First-principles data

r²SCAN gives a sheet of WMo2S6 (+1.5% biaxial strain in its plane) an ionization energy of 5.94 eV. rev-vdW-DF2 gives a sheet of GeBiSbSe4 an ionization energy of 5.62 eV. PBEsol predicts that a sheet of CdBr2 (+1% uniaxial strain in its plane, at right angles to a shortest lattice vector) has an ionization energy of 7.17 eV. HSEsol predicts that a 2D sheet of ZnCl2 (strained +0.75% along both in-plane axes) has an ionization energy of 8.81 eV. HSE06 predicts that a 2D sheet of USbAsO6 (strained +1% along both in-plane axes) (remark: doubtful) has an ionization energy of 6.95 eV. PBEsol gives a 2D sheet of SnMgSSe (strained +1.5% along both in-plane axes) (remark: doubtful) an ionization energy of 5.72 eV. r2SCAN-L predicts that a 2D sheet of ordered GeS1.5Se0.5 has an ionization energy of 5.99 eV. r²SCAN predicts that a sheet of Pb2SSe (-0.8% biaxial strain in its plane) (remark: doubtful) has an ionization energy of 4.40 eV. r²SCAN gives a 2D sheet of ordered W0.5Mo0.5O3 (strained +1.6% along both in-plane axes) (remark: doubtful) an ionization energy of 8.61 eV. r²SCAN gives a 2D sheet of Tl3Ga3Se4Te2 (remark: doubtful) an ionization energy of 5.30 eV. PBEsol gives a 2D sheet of Zr3S4Se2 an ionization energy of 5.87 eV. r²SCAN predicts that a 2D sheet of SnZnSe2 (remark: doubtful) has an ionization energy of 5.51 eV. EV93 predicts that a 2D sheet of YI3 has an ionization energy of 5.47 eV. PBEsol predicts that a 2D sheet of BiSbTe3 (uniaxial strain of +4% parallel to the shortest primitive vector) has an ionization energy of 5.17 eV. PBEsol predicts that a 2D sheet of SnS2 has an ionization energy of 6.73 eV. LDA predicts that a 2D sheet of InTe has an ionization energy of 5.66 eV.